Computed values

transition-state theory on r2SCAN+rVV10 predicts that the reaction O-H* + Hf(NMe2)4 → O-Hf(NMe2)3* + HNMe2 (Hf(NMe2)4 = tetrakis(dimethylamido)hafnium) at a full inhibitor layer of 3-hexyne (bound by hexyne + H* → C6H11*; 2.7 per nm²), less one molecule per cell, on amorphous MoO3 with an OH density of 4.1 nm⁻², as a model of native Mo oxide (A = 1.46 nm², P = 10 Pa) (remark: not checked against measurements; a surface atom is drawn up, over an unknown barrier; from a constrained structure, not a true saddle; one patch of a glass that a learned potential made; with estimated vibrations) has a log10(r_net / s⁻¹) per site at 150 °C, competing reactions neglected of 4.1, a log10(r_net / s⁻¹) per site at 250 °C, competing reactions neglected of 4.1 and a log10(r_net / s⁻¹) per site at 350 °C, competing reactions neglected of 4.0. transition-state theory on rev-vdW-DF2//r2SCAN+rVV10 gives the reaction O-H* + CoCp(CO)2 → O-Co(CO)2* + CpH (CoCp(CO)2 = dicarbonyl(cyclopentadienyl)cobalt) on TiN(111) with a full monolayer of O at the next-layer N lattice sites and 1/3 ML H bonded to O (A = 0.93 nm², P = 10 Pa) (remark: this method missed its lab check on sticking probabilities; a structure isn't fully relaxed; an approximate top, which may be no true saddle; its electronic state is in doubt; the path was followed in a higher electronic state) a log10(r_net / s⁻¹) per site at 150 °C, competing reactions neglected of -7.0, a log10(r_net / s⁻¹) per site at 250 °C, competing reactions neglected of -4.6, a log10(r_net / s⁻¹) per site at 350 °C, competing reactions neglected of -3.1 and a log10(r_net / s⁻¹) per site at 450 °C, competing reactions neglected of -2.0. transition-state theory on rev-vdW-DF2//r2SCAN+rVV10 predicts that the reaction HfCp2Me2 → C12H15Hf* + H* (by C-H scission; HfCp2Me2 = bis(cyclopentadienyl)dimethylhafnium) on bare Mo(110) (1.12 nm² cell, gas at 10 Pa) (remark: this method missed its lab check on sticking probabilities; a lower path may exist; other bonds change too; the adsorbed molecule has a nearly broken bond; the saddle may be that of another motion; with estimated vibrations) has a log10(r_net / s⁻¹) per site at 150 °C, competing reactions neglected of 0.4, a log10(r_net / s⁻¹) per site at 250 °C, competing reactions neglected of 2.6, a log10(r_net / s⁻¹) per site at 350 °C, competing reactions neglected of 3.7 and a log10(r_net / s⁻¹) per site at 450 °C, competing reactions neglected of 3.3. transition-state theory on rev-vdW-DF2//r2SCAN+rVV10 gives the reaction Hf(NMe2)4 → C8H23HfN4* + H* (by C-H scission; Hf(NMe2)4 = tetrakis(dimethylamido)hafnium) on adsorbate-free (010) face of NiSi (Miller indices referred to the Pnma cell with b shortest) (A = 1.13 nm², P = 10 Pa) (remark: this method missed its lab check on sticking probabilities; assumes that the H is carried off; crowded by its periodic images; the slab has a lower form; with estimated vibrations) a log10(r_net / s⁻¹) per site at 150 °C, competing reactions neglected of -1.7, a log10(r_net / s⁻¹) per site at 250 °C, competing reactions neglected of 1.0, a log10(r_net / s⁻¹) per site at 350 °C, competing reactions neglected of 2.8 and a log10(r_net / s⁻¹) per site at 450 °C, competing reactions neglected of 3.5. transition-state theory on optB88-vdW//r2SCAN+rVV10 gives the reaction HfCl4 → HfCl3* + Cl* at a full inhibitor layer of thiophene (bound by thiophene → C4H3S* + ½ H2; 4.7 per nm²) on clean copper (111) surface (A = 1.48 nm², P = 10 Pa) (remark: not checked against measurements; the inhibitors move aside, over an unknown barrier; the product can fall back, so it assumes a further step that takes 1 s; with estimated vibrations) a log10(r_net / s⁻¹) per site at 150 °C, competing reactions neglected of -22.4, a log10(r_net / s⁻¹) per site at 250 °C, competing reactions neglected of -20.4 and a log10(r_net / s⁻¹) per site at 350 °C, competing reactions neglected of -19.1. transition-state theory on rev-vdW-DF2//r2SCAN+rVV10 predicts that the reaction MoO2Br* + H2 → MoHOBr(OH)* on amorphous TiO2 with 4.1 OH per nm², carrying the product of O-H* + MoO2Br2 → O-MoO2Br* + HBr (1.46 nm² cell, gas at 10 Pa) (remark: not checked against measurements; one patch of a glass that a learned potential made; the precursor's own reaction is doubtful; the product can fall back, so it assumes a further step that takes 1 s; with estimated vibrations) has a log10(r_net / s⁻¹) per site at 150 °C, competing reactions neglected of -16.1, a log10(r_net / s⁻¹) per site at 250 °C, competing reactions neglected of -13.8, a log10(r_net / s⁻¹) per site at 350 °C, competing reactions neglected of -13.5 and a log10(r_net / s⁻¹) per site at 450 °C, competing reactions neglected of -13.3. transition-state theory on HSE06-D3(BJ)//r2SCAN+rVV10 predicts that the reaction N-H* + HfCl4 → N-HfCl3* + HCl at a full inhibitor layer of butanethiol (bound by BuSH + NH2* → C4H9S* + NH3; 3.8 per nm²), less one molecule per cell, on aminated monoclinic HfO2(001), with 3.8 bridging NH2 and 3.8 bridging OH per nm² (1.06 nm² cell, gas at 10 Pa) (remark: not checked against measurements; an unconfirmed saddle; the slab has a lower form; with estimated vibrations) has a log10(r_net / s⁻¹) per site at 150 °C, competing reactions neglected of -13.6, a log10(r_net / s⁻¹) per site at 250 °C, competing reactions neglected of -8.5 and a log10(r_net / s⁻¹) per site at 350 °C, competing reactions neglected of -5.1. transition-state theory on r2SCAN+rVV10 gives the reaction HfCl4 → HfCl3* + Cl* at a full inhibitor layer of butanethiol (bound by BuSH → C4H9S* + ½ H2; 6.5 per nm²), less one molecule per cell, on NiAl(110) (clean surface) (A = 0.92 nm², P = 10 Pa) (remark: not checked against measurements; the product can fall back, so it assumes a further step that takes 1 s; the reference layer relaxed to a lower form; with estimated vibrations) a log10(r_net / s⁻¹) per site at 150 °C, competing reactions neglected of -13.0, a log10(r_net / s⁻¹) per site at 250 °C, competing reactions neglected of -10.7 and a log10(r_net / s⁻¹) per site at 350 °C, competing reactions neglected of -10.4. transition-state theory on HSE06-D3(BJ)//r2SCAN+rVV10 predicts that the reaction MoCl5 → MoCl4* + Cl* at a full inhibitor layer of benzoic acid (bound by PhCOOH + OH* → C7H5O2* + H2O; 4.5 per nm²), less one molecule per cell, on OH-terminated amorphous Al2O3 (7.2 OH nm⁻²) (A = 1.11 nm², P = 10 Pa) (remark: not checked against measurements; a product has no bond to the surface, and might desorb; a surface atom is drawn up, over an unknown barrier; from a constrained structure, not a true saddle; one patch of a glass that a learned potential made; the product can fall back, so it assumes a further step that takes 1 s; the slab has a lower form; with estimated vibrations) has a log10(r_net / s⁻¹) per site at 250 °C, competing reactions neglected of -7.7, a log10(r_net / s⁻¹) per site at 400 °C, competing reactions neglected of -6.6 and a log10(r_net / s⁻¹) per site at 550 °C, competing reactions neglected of -7.3. transition-state theory on optB88-vdW//r2SCAN+rVV10 predicts that the reaction Ru(acac)3 → Ru(acac)2* + acac* (Ru(acac)3 = tris(acetylacetonato)ruthenium) on bare Co(0001) (1.47 nm² cell, gas at 10 Pa) (remark: r2SCAN+rVV10 missed its lab check on sticking probabilities; crowded by its periodic images; from a constrained structure, not a true saddle; the adsorbed molecule has a nearly broken bond; the product can fall back, so it assumes a further step that takes 1 s; with estimated vibrations) has a log10(r_net / s⁻¹) per site at 150 °C, competing reactions neglected of 3.9, a log10(r_net / s⁻¹) per site at 250 °C, competing reactions neglected of 3.1, a log10(r_net / s⁻¹) per site at 350 °C, competing reactions neglected of 2.4 and a log10(r_net / s⁻¹) per site at 450 °C, competing reactions neglected of 0.6. transition-state theory on HSE06-D3(BJ)//r2SCAN+rVV10 gives the reaction Ge-H* + MoF6 → Ge-F* + MoHF5 on 2×1 reconstruction of the Si0.5Ge0.5 (100) surface terminated with one hydrogen per dimerized atom (A = 1.22 nm², P = 10 Pa) (remark: r2SCAN+rVV10 missed its lab check on sticking probabilities; a higher saddle may lie on the way; an electron probably moves on adsorption; its electronic state is in doubt; one random arrangement of the alloy; the path was followed in a higher electronic state; with estimated vibrations) a log10(r_net / s⁻¹) per site at 150 °C, competing reactions neglected of -4.9, a log10(r_net / s⁻¹) per site at 250 °C, competing reactions neglected of -3.9, a log10(r_net / s⁻¹) per site at 350 °C, competing reactions neglected of -3.2 and a log10(r_net / s⁻¹) per site at 450 °C, competing reactions neglected of -2.7. transition-state theory on ωB97M-V//r2SCAN+rVV10 gives the reaction O-H* + Ru(tmm)(CO)3 → O-Ru(CO)3(tmm·H)* (Ru(tmm)(CO)3 = tricarbonyl(trimethylenemethane)ruthenium) on silicon (100)-(2×1) surface in which every dimer carries one OH group and one hydrogen atom (OH always on the same side of the row) (A = 1.18 nm², P = 10 Pa) (remark: r2SCAN+rVV10 missed its lab check on sticking probabilities; the product can fall back, so it assumes a further step that takes 1 s) a log10(r_net / s⁻¹) per site at 150 °C, competing reactions neglected of -9.7, a log10(r_net / s⁻¹) per site at 250 °C, competing reactions neglected of -9.0, a log10(r_net / s⁻¹) per site at 350 °C, competing reactions neglected of -9.7 and a log10(r_net / s⁻¹) per site at 450 °C, competing reactions neglected of -10.3. transition-state theory on r2SCAN+rVV10 gives the reaction [C4H7O]* + MoO2Cl2 → Cl* + [C4H7O]MoO2Cl* at a full inhibitor layer of butanal (bound by butanal → C4H7O* + ½ H2; 5.4 per nm²), less one molecule per cell, on clean platinum (111) surface (A = 1.67 nm², P = 10 Pa) (remark: not checked against measurements; from a constrained structure, not a true saddle; the product can fall back, so it assumes a further step that takes 1 s; the reference layer relaxed to a lower form; the top may be a constrained point on the way into the layer; with estimated vibrations) a log10(r_net / s⁻¹) per site at 250 °C, competing reactions neglected of -10.3, a log10(r_net / s⁻¹) per site at 400 °C, competing reactions neglected of -11.1 and a log10(r_net / s⁻¹) per site at 550 °C, competing reactions neglected of -11.5. transition-state theory on HSE06-D3(BJ)//r2SCAN+rVV10 gives the reaction Ru(acac)2(CO)2 → Ru(acac)2(CO)* + CO (Ru(acac)2(CO)2 = bis(acetylacetonato)dicarbonylruthenium) on amorphous Si3N4 with 4.3 NH2 and 4.3 NH per nm² (2.33 nm² cell, gas at 10 Pa) (remark: r2SCAN+rVV10 missed its lab check on sticking probabilities; its edge-sharing tetrahedra may be unusually reactive; one patch of a glass that a learned potential made; the saddle may be that of another motion; the slab has a lower form; with estimated vibrations) a log10(r_net / s⁻¹) per site at 150 °C, competing reactions neglected of -12.6, a log10(r_net / s⁻¹) per site at 250 °C, competing reactions neglected of -11.1, a log10(r_net / s⁻¹) per site at 350 °C, competing reactions neglected of -10.0 and a log10(r_net / s⁻¹) per site at 450 °C, competing reactions neglected of -9.3. transition-state theory on optB88-vdW//r2SCAN+rVV10 gives the reaction O-H* + RuCpEt(CO)2 → O-RuEt(CO)2* + CpH (RuCpEt(CO)2 = dicarbonyl(cyclopentadienyl)(ethyl)ruthenium) on native oxide of Co metal (wurtzite CoO(0001) model, 5.7 bridging OH groups per nm²) (A = 1.40 nm², P = 10 Pa) (remark: r2SCAN+rVV10 missed its lab check on sticking probabilities; this method nearly closes the oxide's gap) a log10(r_net / s⁻¹) per site at 150 °C, competing reactions neglected of -4.6, a log10(r_net / s⁻¹) per site at 250 °C, competing reactions neglected of -4.1, a log10(r_net / s⁻¹) per site at 350 °C, competing reactions neglected of -3.8 and a log10(r_net / s⁻¹) per site at 450 °C, competing reactions neglected of -3.5. transition-state theory on optB88-vdW//r2SCAN+rVV10 predicts that the reaction [C6H6N]* + CCTBA → [C6H6N]Co2(CO)5(C6H10)* + CO (CCTBA = dicobalt hexacarbonyl tert-butylacetylene) at a full inhibitor layer of aniline (bound by aniline → C6H6N* + ½ H2; 1.9 per nm²) on clean ruthenium (0001) surface (A = 1.57 nm², P = 10 Pa) (remark: not checked against measurements; a spectator ligand has slipped on or left its metal; the product can fall back, so it assumes a further step that takes 1 s; with estimated vibrations) has a log10(r_net / s⁻¹) per site at 150 °C, competing reactions neglected of -1.6, a log10(r_net / s⁻¹) per site at 250 °C, competing reactions neglected of -4.9 and a log10(r_net / s⁻¹) per site at 350 °C, competing reactions neglected of -5.9. transition-state theory on HSE06-D3(BJ)//r2SCAN+rVV10 gives the reaction Mo(MeCp)(CO)2(NO) → Mo(MeCp)(CO)(NO)* + CO (Mo(MeCp)(CO)2(NO) = dicarbonyl(methylcyclopentadienyl)(nitrosyl)molybdenum) at a full inhibitor layer of (dimethylamino)trimethylsilane (bound by SiMe3(NMe2) + H* → SiC3H9* + C2H7N; 2.8 per nm²), less one molecule per cell, on OH-terminated amorphous SiO2 (4.1 OH nm⁻²) (A = 1.45 nm², P = 10 Pa) (remark: not checked against measurements; an unconfirmed saddle; one patch of a glass that a learned potential made; the slab has a lower form; with estimated vibrations) a log10(r_net / s⁻¹) per site at 150 °C, competing reactions neglected of -15.2, a log10(r_net / s⁻¹) per site at 250 °C, competing reactions neglected of -12.7 and a log10(r_net / s⁻¹) per site at 350 °C, competing reactions neglected of -11.0. transition-state theory on r2SCAN+rVV10 predicts that the reaction Mo(CO)6 → MoC4O4* + CO* + CO* on bare W-terminated (0001) WC (A = 0.88 nm², P = 10 Pa) (remark: this method missed its lab check on sticking probabilities; a higher saddle may lie on the way; an upper limit; no saddle was found; other bonds change too) has a log10(r_net / s⁻¹) per site at 150 °C, competing reactions neglected of 4.2, a log10(r_net / s⁻¹) per site at 250 °C, competing reactions neglected of 4.2, a log10(r_net / s⁻¹) per site at 350 °C, competing reactions neglected of 4.1 and a log10(r_net / s⁻¹) per site at 450 °C, competing reactions neglected of 4.1. transition-state theory on optB88-vdW//r2SCAN+rVV10 gives the reaction O-H* + Ru(EtCp)2 → O-Ru(EtCp)* + EtCpH (Ru(EtCp)2 = bis(ethylcyclopentadienyl)ruthenium) at a full inhibitor layer of bis(dimethylamino)dimethylsilane (bound by SiMe2(NMe2)2 + H* → SiC4H12N* + C2H7N; 1.9 per nm²) on disordered RuO2 layer on Ru(0001), with 3.8 OH per nm² (a model of ruthenium's native oxide) (1.57 nm² cell, gas at 10 Pa) (remark: not checked against measurements; a spectator ligand has slipped on or left its metal; its electronic state is in doubt; one patch of a glass that a learned potential made; with estimated vibrations) a log10(r_net / s⁻¹) per site at 150 °C, competing reactions neglected of -21.2, a log10(r_net / s⁻¹) per site at 250 °C, competing reactions neglected of -17.4 and a log10(r_net / s⁻¹) per site at 350 °C, competing reactions neglected of -14.8. transition-state theory on optB88-vdW//r2SCAN+rVV10 predicts that the reaction Mo(NtBu)2(NMe2)* + H2 → MoH(NtBu)(NHtBu)(NMe2)* on amorphous WO3 with 4.1 OH per nm² (a model of tungsten's native oxide), carrying the product of O-H* + Mo(NtBu)2(NMe2)2 → O-Mo(NtBu)2(NMe2)* + HNMe2 (A = 1.46 nm², P = 10 Pa) (remark: not checked against measurements; one patch of a glass that a learned potential made; the precursor's own reaction is doubtful; the product can fall back, so it assumes a further step that takes 1 s; with estimated vibrations) has a log10(r_net / s⁻¹) per site at 150 °C, competing reactions neglected of -16.3, a log10(r_net / s⁻¹) per site at 250 °C, competing reactions neglected of -12.7, a log10(r_net / s⁻¹) per site at 350 °C, competing reactions neglected of -11.5 and a log10(r_net / s⁻¹) per site at 450 °C, competing reactions neglected of -11.5. transition-state theory on r2SCAN+rVV10 gives the reaction [C4H9S]* + HfCp2Me2 → Me* + [C4H9S]Hf(C5H5)2Me (HfCp2Me2 = bis(cyclopentadienyl)dimethylhafnium) at a full inhibitor layer of butanethiol (bound by BuSH → C4H9S* + ½ H2; 6.1 per nm²), less one molecule per cell, on clean tungsten (110) surface (A = 1.48 nm², P = 10 Pa) (remark: not checked against measurements; from a constrained structure, not a true saddle; the final products' energy is unknown; the reference layer relaxed to a lower form; with estimated vibrations) a log10(r_net / s⁻¹) per site at 150 °C, competing reactions neglected of -52.7, a log10(r_net / s⁻¹) per site at 250 °C, competing reactions neglected of -43.4 and a log10(r_net / s⁻¹) per site at 350 °C, competing reactions neglected of -37.0. transition-state theory on r2SCAN+rVV10 predicts that the reaction HfCl4 → HfCl3* + Cl* at a full inhibitor layer of butanethiol (bound by BuSH → C4H9S* + ½ H2; 7.0 per nm²), less one molecule per cell, on clean rhodium (111) surface (A = 0.99 nm², P = 10 Pa) (remark: not checked against measurements; from a constrained structure, not a true saddle; r2SCAN+rVV10's magnetism here may be an artefact; the final products' energy is unknown; the inhibitors move aside, over an unknown barrier; the reference layer relaxed to a lower form; the top may be a constrained point on the way into the layer; with estimated vibrations) has a log10(r_net / s⁻¹) per site at 150 °C, competing reactions neglected of -32.6, a log10(r_net / s⁻¹) per site at 250 °C, competing reactions neglected of -26.4 and a log10(r_net / s⁻¹) per site at 350 °C, competing reactions neglected of -22.2. transition-state theory on optB88-vdW//r2SCAN+rVV10 predicts that the reaction O-H* + HfCl4 → O-HfCl3* + HCl at a full inhibitor layer of 3-hexyne (bound by hexyne + H* → C6H11*; 2.8 per nm²) on Cu2O(100) with 5.6 bridging OH per nm² (a model of copper's native oxide) (1.43 nm² cell, gas at 10 Pa) (remark: not checked against measurements; a higher saddle may lie on the way; an unconfirmed saddle; the rate leaves out the wait in a deeper state, so may be far too fast; with estimated vibrations) has a log10(r_net / s⁻¹) per site at 150 °C, competing reactions neglected of 2.6, a log10(r_net / s⁻¹) per site at 250 °C, competing reactions neglected of 1.9 and a log10(r_net / s⁻¹) per site at 350 °C, competing reactions neglected of 1.4. transition-state theory on HSE06-D3(BJ)//r2SCAN+rVV10 gives the reaction Ru(tmm)(CO)3 → Ru(tmm)(CO)2* + CO (Ru(tmm)(CO)3 = tricarbonyl(trimethylenemethane)ruthenium) on H-terminated Ge(100)-(2×1), one H per surface dimer atom (A = 1.28 nm², P = 10 Pa) (remark: r2SCAN+rVV10 missed its lab check on sticking probabilities; with estimated vibrations) a log10(r_net / s⁻¹) per site at 150 °C, competing reactions neglected of -12.4, a log10(r_net / s⁻¹) per site at 250 °C, competing reactions neglected of -9.9, a log10(r_net / s⁻¹) per site at 350 °C, competing reactions neglected of -8.1 and a log10(r_net / s⁻¹) per site at 450 °C, competing reactions neglected of -6.9.